formula; symmetry; theory; remark; formation energy [eV/atom]
InGaAl₃O₈; No. 8; mBEEF; doubtful: it includes the strain energy of another functional's geometry; -2.53